Simulation summary

compound & case & method & remark & result \\
\hline
oxidative addition Mo(C$_{6}$H$_{6}$)(CO)$_{2}$(g) + HI(g) → MoH(C$_{6}$H$_{6}$)I(CO)$_{2}$(g) & - & collision theory for hard spheres 5 Å across & not checked against measurements; no saddle was found, and the real rate may be far lower; may be far slower at low pressure & log10 of an upper bound on the rate constant in cm³ molecule⁻¹ s⁻¹ (100 °C, high-pressure limit) -9.6; log10 of an upper bound on the rate constant in cm³ molecule⁻¹ s⁻¹ (200 °C, high-pressure limit) -9.6; log10 of an upper bound on the rate constant in cm³ molecule⁻¹ s⁻¹ (300 °C, high-pressure limit) -9.5; log10 of an upper bound on the rate constant in cm³ molecule⁻¹ s⁻¹ (400 °C, high-pressure limit) -9.5 \\
gas-phase conversion of TiH$_{3}$I to TiH$_{4}$ via protonolysis by H$_{2}$ with release of HI & - & collision-limit rate theory on r²SCAN-D4//ωB97X-D3(BJ) & the same calculation in ωB97M-V missed its lab check on rates; no saddle was found, and the real rate may be far lower & log10 of an upper bound on the rate constant in cm³ molecule⁻¹ s⁻¹ (100 °C, high-pressure limit) -36.8; log10 of an upper bound on the rate constant in cm³ molecule⁻¹ s⁻¹ (200 °C, high-pressure limit) -30.9; log10 of an upper bound on the rate constant in cm³ molecule⁻¹ s⁻¹ (300 °C, high-pressure limit) -27.1; log10 of an upper bound on the rate constant in cm³ molecule⁻¹ s⁻¹ (400 °C, high-pressure limit) -24.4 \\
gas-phase ligand-exchange reaction TaH$_{2}$Cl$_{3}$ + BH$_{3}$ → TaH$_{3}$Cl$_{2}$ + BH$_{2}$Cl & - & collision-limit rate theory on ωB97M-V//ωB97X-D3(BJ) & not checked against measurements; no saddle was found, and the real rate may be far lower; the pair may be trapped as a complex & log10 of an upper bound on the rate constant in cm³ molecule⁻¹ s⁻¹ (100 °C, high-pressure limit) -14.7; log10 of an upper bound on the rate constant in cm³ molecule⁻¹ s⁻¹ (200 °C, high-pressure limit) -13.3; log10 of an upper bound on the rate constant in cm³ molecule⁻¹ s⁻¹ (300 °C, high-pressure limit) -12.3; log10 of an upper bound on the rate constant in cm³ molecule⁻¹ s⁻¹ (400 °C, high-pressure limit) -11.6 \\
gas-phase protolysis Ru(acac)2(CO)2 + CH3CH(CH3)OH → Ru(CH3CH(CH3)O)(acac)(CO)2 + Hacac & Hacac: acetylacetone (enol), acac: acetylacetonate & collision-limit rate theory on ωB97M-V//ωB97X-D3(BJ) & this method missed its lab check on rates; no saddle was found, and the real rate may be far lower & log10 of an upper bound on the rate constant in cm³ molecule⁻¹ s⁻¹ (100 °C, high-pressure limit) -29.1; log10 of an upper bound on the rate constant in cm³ molecule⁻¹ s⁻¹ (200 °C, high-pressure limit) -24.7; log10 of an upper bound on the rate constant in cm³ molecule⁻¹ s⁻¹ (300 °C, high-pressure limit) -21.9; log10 of an upper bound on the rate constant in cm³ molecule⁻¹ s⁻¹ (400 °C, high-pressure limit) -19.9 \\
the gas-phase insertion RuCl4 + SiCl2 → Ru(SiCl3)Cl3 & - & collision theory for hard spheres 5 Å across & not checked against measurements; no saddle was found, and the real rate may be far lower; may be far slower at low pressure & log10 of an upper bound on the rate constant in cm³ molecule⁻¹ s⁻¹ (100 °C, high-pressure limit) -9.6; log10 of an upper bound on the rate constant in cm³ molecule⁻¹ s⁻¹ (200 °C, high-pressure limit) -9.5; log10 of an upper bound on the rate constant in cm³ molecule⁻¹ s⁻¹ (300 °C, high-pressure limit) -9.5; log10 of an upper bound on the rate constant in cm³ molecule⁻¹ s⁻¹ (400 °C, high-pressure limit) -9.5 \\
gas-phase conversion of Nb(NH$_{2}$)$_{3}$Cl$_{2}$ to Nb(NH$_{2}$)$_{4}$Cl via protonolysis by NH$_{3}$ with release of HCl & - & collision-limit rate theory on PW6B95-D3(BJ)//ωB97X-D3(BJ) & the same calculation in ωB97M-V missed its lab check on rates; no saddle was found, and the real rate may be far lower; a second search found a slower path, over a saddle & log10 of an upper bound on the rate constant in cm³ molecule⁻¹ s⁻¹ (100 °C, high-pressure limit) -19.6; log10 of an upper bound on the rate constant in cm³ molecule⁻¹ s⁻¹ (200 °C, high-pressure limit) -17.5; log10 of an upper bound on the rate constant in cm³ molecule⁻¹ s⁻¹ (300 °C, high-pressure limit) -16.1; log10 of an upper bound on the rate constant in cm³ molecule⁻¹ s⁻¹ (400 °C, high-pressure limit) -15.1 \\
gas-phase conversion of HfF$_{4}$ to Hf(CH$_{3}$S)F$_{3}$ via protonolysis by CH$_{3}$SH with release of HF & - & collision-limit rate theory on PBE0-D3(BJ)//ωB97X-D3(BJ) & the same calculation in ωB97M-V missed its lab check on rates; no saddle was found, and the real rate may be far lower & log10 of an upper bound on the rate constant in cm³ molecule⁻¹ s⁻¹ (100 °C, high-pressure limit) -22.0; log10 of an upper bound on the rate constant in cm³ molecule⁻¹ s⁻¹ (200 °C, high-pressure limit) -19.3; log10 of an upper bound on the rate constant in cm³ molecule⁻¹ s⁻¹ (300 °C, high-pressure limit) -17.6; log10 of an upper bound on the rate constant in cm³ molecule⁻¹ s⁻¹ (400 °C, high-pressure limit) -16.4 \\
oxidative addition Mo(CH$_{2}$CHCHCH$_{2}$)$_{2}$(g) + H$_{2}$(g) → MoH$_{2}$(CH$_{2}$CHCHCH$_{2}$)$_{2}$(g) & - & collision theory for hard spheres 5 Å across & not checked against measurements; no saddle was found, and the real rate may be far lower; needs a change of spin, so may be far slower; another path, which needs no crossing of spins, may set the rate; may be far slower at low pressure & log10 of an upper bound on the rate constant in cm³ molecule⁻¹ s⁻¹ (100 °C, singlet path, high-pressure limit) -8.8; log10 of an upper bound on the rate constant in cm³ molecule⁻¹ s⁻¹ (200 °C, singlet path, high-pressure limit) -8.8; log10 of an upper bound on the rate constant in cm³ molecule⁻¹ s⁻¹ (300 °C, singlet path, high-pressure limit) -8.7; log10 of an upper bound on the rate constant in cm³ molecule⁻¹ s⁻¹ (400 °C, singlet path, high-pressure limit) -8.7 \\
gas-phase conversion of In(CH$_{3}$O)F$_{2}$ to In(CH$_{3}$O)$_{2}$F via protonolysis by CH$_{3}$OH with release of HF & - & collision-limit rate theory on PBE0-D3(BJ)//ωB97X-D3(BJ) & the same calculation in ωB97M-V missed its lab check on rates; no saddle was found, and the real rate may be far lower & log10 of an upper bound on the rate constant in cm³ molecule⁻¹ s⁻¹ (100 °C, high-pressure limit) -14.3; log10 of an upper bound on the rate constant in cm³ molecule⁻¹ s⁻¹ (200 °C, high-pressure limit) -13.5; log10 of an upper bound on the rate constant in cm³ molecule⁻¹ s⁻¹ (300 °C, high-pressure limit) -13.0; log10 of an upper bound on the rate constant in cm³ molecule⁻¹ s⁻¹ (400 °C, high-pressure limit) -12.7 \\
the gas-phase oxidative addition RhCl(CO)2 + SiHCl3 → RhH(SiCl3)Cl(CO)2 & - & collision-limit rate theory on PBE0-D3(BJ)//ωB97X-D3(BJ) & the same calculation in ωB97M-V missed its lab check on rates; no saddle was found, and the real rate may be far lower; may be far slower at low pressure & log10 of an upper bound on the rate constant in cm³ molecule⁻¹ s⁻¹ (100 °C, high-pressure limit) -9.6; log10 of an upper bound on the rate constant in cm³ molecule⁻¹ s⁻¹ (200 °C, high-pressure limit) -9.6; log10 of an upper bound on the rate constant in cm³ molecule⁻¹ s⁻¹ (300 °C, high-pressure limit) -9.5; log10 of an upper bound on the rate constant in cm³ molecule⁻¹ s⁻¹ (400 °C, high-pressure limit) -9.5 \\
gas-phase ligand-exchange reaction TaH$_{3}$Cl$_{2}$ + AlH$_{3}$ → TaH$_{4}$Cl + AlH$_{2}$Cl & - & collision-limit rate theory on r²SCAN-D4//ωB97X-D3(BJ) & not checked against measurements; no saddle was found, and the real rate may be far lower; the pair may be trapped as a complex & log10 of an upper bound on the rate constant in cm³ molecule⁻¹ s⁻¹ (100 °C, high-pressure limit) -15.2; log10 of an upper bound on the rate constant in cm³ molecule⁻¹ s⁻¹ (200 °C, high-pressure limit) -13.7; log10 of an upper bound on the rate constant in cm³ molecule⁻¹ s⁻¹ (300 °C, high-pressure limit) -12.7; log10 of an upper bound on the rate constant in cm³ molecule⁻¹ s⁻¹ (400 °C, high-pressure limit) -12.0 \\
gas-phase ligand-exchange reaction AlH(CH$_{3}$)Cl + BH$_{3}$ → AlH$_{2}$Cl + BH$_{2}$CH$_{3}$ & - & collision-limit rate theory on ωB97M-V//ωB97X-D3(BJ) & not checked against measurements; no saddle was found, and the real rate may be far lower; the pair may be trapped as a complex & log10 of an upper bound on the rate constant in cm³ molecule⁻¹ s⁻¹ (100 °C, high-pressure limit) -9.2; log10 of an upper bound on the rate constant in cm³ molecule⁻¹ s⁻¹ (200 °C, high-pressure limit) -9.2; log10 of an upper bound on the rate constant in cm³ molecule⁻¹ s⁻¹ (300 °C, high-pressure limit) -9.2; log10 of an upper bound on the rate constant in cm³ molecule⁻¹ s⁻¹ (400 °C, high-pressure limit) -9.1 \\
vapor-phase conversion of AlF$_{3}$ to Al((CH$_{3}$)$_{3}$CNH)F$_{2}$ by protonolysis with (CH$_{3}$)$_{3}$CNH$_{2}$ (byproduct HF) & - & collision-limit rate theory on PW6B95-D3(BJ)//ωB97X-D3(BJ) & the same calculation in ωB97M-V missed its lab check on rates; no saddle was found, and the real rate may be far lower; the pair may be trapped as a complex & log10 of an upper bound on the rate constant in cm³ molecule⁻¹ s⁻¹ (100 °C, high-pressure limit) -20.8; log10 of an upper bound on the rate constant in cm³ molecule⁻¹ s⁻¹ (200 °C, high-pressure limit) -18.6; log10 of an upper bound on the rate constant in cm³ molecule⁻¹ s⁻¹ (300 °C, high-pressure limit) -17.2; log10 of an upper bound on the rate constant in cm³ molecule⁻¹ s⁻¹ (400 °C, high-pressure limit) -16.1 \\
the gas-phase protolysis Al(NH2)2F + NH3 → Al(NH2)3 + HF & - & collision-limit rate theory on CCSD(T)//ωB97X-D3(BJ) & the same calculation in ωB97M-V missed its lab check on rates; no saddle was found, and the real rate may be far lower & log10 of an upper bound on the rate constant in cm³ molecule⁻¹ s⁻¹ (100 °C, high-pressure limit) -24.0; log10 of an upper bound on the rate constant in cm³ molecule⁻¹ s⁻¹ (200 °C, high-pressure limit) -20.9; log10 of an upper bound on the rate constant in cm³ molecule⁻¹ s⁻¹ (300 °C, high-pressure limit) -18.8; log10 of an upper bound on the rate constant in cm³ molecule⁻¹ s⁻¹ (400 °C, high-pressure limit) -17.4 \\
the gas-phase insertion BBr3 + GeH2 → BBr2GeH2Br & - & collision theory for hard spheres 5 Å across & not checked against measurements; no saddle was found, and the real rate may be far lower; may be far slower at low pressure & log10 of an upper bound on the rate constant in cm³ molecule⁻¹ s⁻¹ (100 °C, high-pressure limit) -9.5; log10 of an upper bound on the rate constant in cm³ molecule⁻¹ s⁻¹ (200 °C, high-pressure limit) -9.5; log10 of an upper bound on the rate constant in cm³ molecule⁻¹ s⁻¹ (300 °C, high-pressure limit) -9.4; log10 of an upper bound on the rate constant in cm³ molecule⁻¹ s⁻¹ (400 °C, high-pressure limit) -9.4 \\
the gas-phase ligand exchange Ta(CH3)4Cl + Al(CH3)3 → Ta(CH3)5 + Al(CH3)2Cl & - & collision-limit rate theory on PBE0-D3(BJ)//ωB97X-D3(BJ) & not checked against measurements; no saddle was found, and the real rate may be far lower & log10 of an upper bound on the rate constant in cm³ molecule⁻¹ s⁻¹ (100 °C, high-pressure limit) -11.6; log10 of an upper bound on the rate constant in cm³ molecule⁻¹ s⁻¹ (200 °C, high-pressure limit) -11.1; log10 of an upper bound on the rate constant in cm³ molecule⁻¹ s⁻¹ (300 °C, high-pressure limit) -10.7; log10 of an upper bound on the rate constant in cm³ molecule⁻¹ s⁻¹ (400 °C, high-pressure limit) -10.4 \\
gas-phase ligand-exchange reaction HfH$_{3}$I + SiH$_{4}$ → HfH$_{4}$ + SiH$_{3}$I & - & collision-limit rate theory on PW6B95-D3(BJ)//ωB97X-D3(BJ) & not checked against measurements; no saddle was found, and the real rate may be far lower & log10 of an upper bound on the rate constant in cm³ molecule⁻¹ s⁻¹ (100 °C, high-pressure limit) -27.8; log10 of an upper bound on the rate constant in cm³ molecule⁻¹ s⁻¹ (200 °C, high-pressure limit) -23.9; log10 of an upper bound on the rate constant in cm³ molecule⁻¹ s⁻¹ (300 °C, high-pressure limit) -21.4; log10 of an upper bound on the rate constant in cm³ molecule⁻¹ s⁻¹ (400 °C, high-pressure limit) -19.6 \\
gas-phase ligand-exchange reaction Ti(CH$_{3}$)$_{2}$Br$_{2}$ + Al(CH$_{3}$)$_{3}$ → Ti(CH$_{3}$)$_{3}$Br + Al(CH$_{3}$)$_{2}$Br & - & collision-limit rate theory on r²SCAN-D4//ωB97X-D3(BJ) & not checked against measurements; no saddle was found, and the real rate may be far lower & log10 of an upper bound on the rate constant in cm³ molecule⁻¹ s⁻¹ (100 °C, high-pressure limit) -11.8; log10 of an upper bound on the rate constant in cm³ molecule⁻¹ s⁻¹ (200 °C, high-pressure limit) -11.1; log10 of an upper bound on the rate constant in cm³ molecule⁻¹ s⁻¹ (300 °C, high-pressure limit) -10.7; log10 of an upper bound on the rate constant in cm³ molecule⁻¹ s⁻¹ (400 °C, high-pressure limit) -10.4 \\
the gas-phase oxidative addition Ir(EtCp) + Cl2 → Ir(EtCp)Cl2 & - & collision theory for hard spheres 5 Å across & not checked against measurements; no saddle was found, and the real rate may be far lower; needs a change of spin, so may be far slower; may be far slower at low pressure & log10 of an upper bound on the rate constant in cm³ molecule⁻¹ s⁻¹ (100 °C, singlet path, high-pressure limit) -9.5; log10 of an upper bound on the rate constant in cm³ molecule⁻¹ s⁻¹ (200 °C, singlet path, high-pressure limit) -9.5; log10 of an upper bound on the rate constant in cm³ molecule⁻¹ s⁻¹ (300 °C, singlet path, high-pressure limit) -9.4; log10 of an upper bound on the rate constant in cm³ molecule⁻¹ s⁻¹ (400 °C, singlet path, high-pressure limit) -9.4 \\
gas-phase ligand-exchange reaction HfH$_{3}$F + AlH$_{3}$ → HfH$_{4}$ + AlH$_{2}$F & - & collision-limit rate theory on ωB97M-V//ωB97X-D3(BJ) & not checked against measurements; no saddle was found, and the real rate may be far lower; the pair may be trapped as a complex & log10 of an upper bound on the rate constant in cm³ molecule⁻¹ s⁻¹ (100 °C, high-pressure limit) -18.6; log10 of an upper bound on the rate constant in cm³ molecule⁻¹ s⁻¹ (200 °C, high-pressure limit) -16.6; log10 of an upper bound on the rate constant in cm³ molecule⁻¹ s⁻¹ (300 °C, high-pressure limit) -15.3; log10 of an upper bound on the rate constant in cm³ molecule⁻¹ s⁻¹ (400 °C, high-pressure limit) -14.4 \\
the gas-phase protolysis Rh(hfac)(CO)2 + HN(CH3)2 → Rh(N(CH3)2)(CO)2 + Hhfac & Hhfac: hexafluoroacetylacetone (enol), hfac: hexafluoroacetylacetonate & collision-limit rate theory on ωB97M-V//ωB97X-D3(BJ) & this method missed its lab check on rates; no saddle was found, and the real rate may be far lower & log10 of an upper bound on the rate constant in cm³ molecule⁻¹ s⁻¹ (100 °C, high-pressure limit) -30.4; log10 of an upper bound on the rate constant in cm³ molecule⁻¹ s⁻¹ (200 °C, high-pressure limit) -25.6; log10 of an upper bound on the rate constant in cm³ molecule⁻¹ s⁻¹ (300 °C, high-pressure limit) -22.5; log10 of an upper bound on the rate constant in cm³ molecule⁻¹ s⁻¹ (400 °C, high-pressure limit) -20.3 \\
gas-phase ligand-exchange reaction InCl$_{3}$ + In(CH$_{3}$)$_{3}$ → In(CH$_{3}$)Cl$_{2}$ + In(CH$_{3}$)$_{2}$Cl & - & collision theory for hard spheres 5 Å across & not checked against measurements; no saddle was found, and the real rate may be far lower; the pair may be trapped as a complex & log10 of an upper bound on the rate constant in cm³ molecule⁻¹ s⁻¹ (100 °C, high-pressure limit) -9.6; log10 of an upper bound on the rate constant in cm³ molecule⁻¹ s⁻¹ (200 °C, high-pressure limit) -9.6; log10 of an upper bound on the rate constant in cm³ molecule⁻¹ s⁻¹ (300 °C, high-pressure limit) -9.5; log10 of an upper bound on the rate constant in cm³ molecule⁻¹ s⁻¹ (400 °C, high-pressure limit) -9.5 \\
gas-phase ligand-exchange reaction NbH$_{3}$F$_{2}$ + AlH$_{3}$ → NbH$_{4}$F + AlH$_{2}$F & - & collision-limit rate theory on r²SCAN-D4//ωB97X-D3(BJ) & not checked against measurements; no saddle was found, and the real rate may be far lower; the pair may be trapped as a complex & log10 of an upper bound on the rate constant in cm³ molecule⁻¹ s⁻¹ (100 °C, high-pressure limit) -15.0; log10 of an upper bound on the rate constant in cm³ molecule⁻¹ s⁻¹ (200 °C, high-pressure limit) -13.5; log10 of an upper bound on the rate constant in cm³ molecule⁻¹ s⁻¹ (300 °C, high-pressure limit) -12.5; log10 of an upper bound on the rate constant in cm³ molecule⁻¹ s⁻¹ (400 °C, high-pressure limit) -11.8 \\
the gas-phase abstraction SiH3N(CH3)2 + Br → SiH3N(CH2)(CH3) + HBr & - & collision-limit rate theory on PBE0-D3(BJ)//ωB97X-D3(BJ) & no saddle was found, and the real rate may be far lower & log10 of an upper bound on the rate constant in cm³ molecule⁻¹ s⁻¹ (100 °C, high-pressure limit) -9.6; log10 of an upper bound on the rate constant in cm³ molecule⁻¹ s⁻¹ (200 °C, high-pressure limit) -9.5; log10 of an upper bound on the rate constant in cm³ molecule⁻¹ s⁻¹ (300 °C, high-pressure limit) -9.4; log10 of an upper bound on the rate constant in cm³ molecule⁻¹ s⁻¹ (400 °C, high-pressure limit) -9.4 \\